Computed values

Ti-Mo compound TiMo2 in No. 129 / HISS / computed band gap Eg: 0.0 eV
Pt-Zn-Ga compound Pt3ZnGa2 in No. 123 / HSE12s / computed band gap Eg: 0.0 eV